DFT results

Formula; System; Method; Remark; Result
Si(100)-(2×1):H with H–Si–Si–H dimers; "Ga atom (in C2H6Ga; bonded to 2 C, and to Si of the surface) of reacted GaMe3 (split into C2H6Ga (on Si) and CH3 (on Si)), coverage 0.85 per nm²"; PBEsol ΔSCF on r²SCAN+rVV10 geometries; "its lab check passed, but had no case like this; its calibration, in a metal, may not carry over; other products may be lower"; Ga 2p3/2 core-level binding energy (CLBE, from the surface's pre-adsorption vacuum level, aligned to one measured peak) 1121.83 eV
gaseous HfCl3(NEtMe); -; PBE0-D3(BJ); -; "dipole moment μ 3.49 D; HOMO level -7.28 eV; calculated ΔE_HOMO-LUMO 5.90 eV; zero-point correction 298.4 kJ/mol; S°_298 480 J/(mol K); calculated harmonic wavenumber of the strongest IR absorption band 383 1/cm"
isolated system of one neutral magnesium atom and one neutral barium atom; lowest electronic state found; scalar-relativistic r²SCAN; -; "E(next) − E(lowest) for the electron configurations found at R = 1.1 Å 0.01 eV; E(next) − E(lowest) for the electron configurations found at R = 1.2 Å 0.08 eV; E(next) − E(lowest) for the electron configurations found at R = 1.3 Å 0.17 eV; E(next) − E(lowest) for the electron configurations found at R = 1.4 Å 0.60 eV; E(next) − E(lowest) for the electron configurations found at R = 2 Å 0.99 eV; E(next) − E(lowest) for the electron configurations found at R = 2.2 Å 0.81 eV"
hcp Ru(0001) / ~4 Å melt-quenched TiO / hcp Ru(0001) junction; mean of 3 small samples, listed from the bottom up, close-packed rows parallel; r²SCAN + Landauer transport; "this method missed its lab check on sharp joins of pure metals; a learned potential made the glass"; RA 5.11 fΩ m²
gas-phase abstraction pathway from GeCl4 + CH3 to GeCl3 + CH3Cl; -; PBE0-D3(BJ)//ωB97X-D3(BJ); the same calculation in ωB97M-V missed its lab check on activation energies; ΔH‡ (298 K, doublet path, vs. separated reactants) 52.5 kJ/mol
R3m InGaZnO4 with 11.1% of the Zn atoms replaced by Ca (1.4×10²¹ cm⁻³); crystal with Ga and Zn in separate layers, periodic array of neutral dopants, at the undoped r2SCAN lattice, no spin-orbit coupling; LAK on r²SCAN geometries; not checked against measurements; "conduction band velocity normalized to the undoped band's at the level one electron per dopant would reach (corrected for the dopant array's band folding) 0.99; unfolded CB spectral weight at E_F assuming 1 e⁻ per dopant 97 %; Ca character of the conduction band at the Fermi level corresponding to one electron per dopant 0.3 %; projection of the pristine host conduction band onto the atom the dopant replaces, at the Fermi energy assuming one electron per dopant 0.9 %"
the gas-phase dissociative ionization e⁻ + RuI2(CO)2 → RuI2(CO) + CO⁺ + 2 e⁻; -; CCSD(T)//ωB97X-D3(BJ); not checked against measurements; thermodynamic threshold energy at 0 K 15.79 eV
heavily B-doped Si3Ge (P-4m2) with 2.08% substitution on the Ge sublattice (2.5×10²⁰ cm⁻³); ordered alloy, periodic array of neutral dopants, at the undoped r2SCAN lattice, no spin-orbit coupling; TASK on r²SCAN geometries; not checked against measurements; "energy of the conduction valley at 0.33 of the way from Γ to Z relative to the band edge (undoped host) 0.254 eV; change on doping in the energy of the conduction valley at 0.33 of the way from Γ to Z relative to the band edge -0.008 eV"